At the DFT (PBEsol) level, hexagonal Hf$_{6}$GaSb$_{2}$ (P-62m) shows an electronic DOS in a window of about ±0.2 eV centered on the Fermi energy of 0.321 states/eV per atom, a polycrystalline shear modulus in the Voigt-Reuss-Hill approximation of 65.21 GPa, a VRH Young's modulus of 167.7 GPa, an elastic stiffness constant C$_{11}$ of 224.7 GPa, an elastic stiffness constant C$_{12}$ of 94.54 GPa and an elastic stiffness constant C$_{13}$ of 93.64 GPa.
According to BEEF-vdW, a neutral Se vacancy (next to 1 V and 2 W) in a sheet of WMoVSe6 (27-atom cell) (remark: doubtful) has an electron affinity χ of 5.24 eV.
At the DFT (PBEsol) level, orthorhombic YWN$_{3}$ (Cmcm) shows a formation enthalpy of -1.08 eV atom⁻¹.
According to r²SCAN+rVV10, Ir at the Co position (Ir$_{Co}$) (site 1 of 4) in orthorhombic Fe$_{8}$Co$_{7}$Ni (Fmmm) (1 in 14) has an electronic DOS in a window of about ±0.4 eV centered on the Fermi energy of 0.598 states/eV per atom, a spin polarization around the Fermi energy of -55.10 %, a total spin moment m$_{s}$ of the cell of 74.93 μ_B and a highest spin moment of any atom of 3.135 μ_B.
According to DFT-LDA, the (10-10) surface of Ca2CdO3 (P-3m1) (5.9 Å film) has a calculated minimum direct band gap of 1.784 eV.
At the hybrid DFT (HSE06) level, the tetragonal YPd$_{2}$Zn$_{4}$ (100) surface (P4$_{2}$/mnm) (7.3 Å film) shows a calculated VBM–CBM gap of 0.00 eV.
According to r²SCAN+SOC, a neutral native Pt interstitial (Pt$_{i}$) in tetragonal Sr$_{8}$PtBi$_{5}$ (I-4) (28-atom cell) has an electronic DOS in a window of about ±0.4 eV centered on the Fermi energy of 0.249 states/eV per atom.
According to hybrid DFT (HSE06), the (001) surface of KAsF6 (C2/m) (8.4 Å film) has a calculated VBM–CBM gap of 8.54 eV.